Calculated properties

- cubic gallium(III) phosphide, substitutional Gd on the Ga site (GdGa): HSE06 (remark: this charge state isn't settled) nearest-neighbor Gd-P distance (charge state +1) 2.64 Å, magnitude of the Gd displacement from its lattice site for defect charge +1 0.67 Å, nearest-neighbor Gd-P distance (charge state 0) 2.60 Å, magnitude of the Gd displacement from its lattice site for defect charge 0 0.29 Å
- uncovered (0001) face of ruthenium, band of the antisymmetric Mo-O stretch of O bonded to Mo and Ru (one mode per cell) at the reacting site before the step MoO2Cl* → MoO2* + Cl* (earlier: MoO2Cl2 dissociates at its bond to Cl), 1.0 nm² per periodic cell: r²SCAN+rVV10 (remark: such values missed their lab check in r2SCAN+rVV10) ω_harm 758 cm-1
- aluminium fluoride (AlF3), F primary knock-on atom (PKA), α-AlF3, CN 2 (Al), 176-atom box at 0 K, [0.76 0.24 -1 0.91] recoil 28° from the nearest neighbour bond, impact parameter 0.7 Å on the F atom 5.0 Å away along the path, one trajectory, PKA energy 46.9 eV: r²SCAN molecular dynamics PE at 30.23 fs, referenced to the perfect lattice 24.94 eV, PE at 45.3 fs, referenced to the perfect lattice 25.80 eV, PE at 68.39 fs, referenced to the perfect lattice 30.39 eV, PE at 101.51 fs, referenced to the perfect lattice 25.98 eV, PE at 152.03 fs, referenced to the perfect lattice 22.20 eV, PE at 228.01 fs, referenced to the perfect lattice 20.17 eV
- bulk SnO2 (P42/mnm) in which I substitutes for 2.08 mol% of the O (dopant density 1.1×10²¹ cm⁻³), neutral-dopant supercell, cell held at the pristine r2SCAN lattice, mirror-only site symmetry, spin-orbit coupling omitted: HSE06 on r²SCAN geometries (remark: not checked against measurements; another form is close in energy, and other methods may prefer it) change in VBM energy due to doping, with the host atom cores as reference -0.106 eV, spectral weight retained by the valence band edge 77 %, atom-projected weight of I at the valence band edge E_V 3.1 %, doping-induced conduction band edge shift (aligned at the host cores) -0.081 eV, spectral weight retained by the conduction band edge 96 %, I-projected weight of the conduction-band edge 2.1 %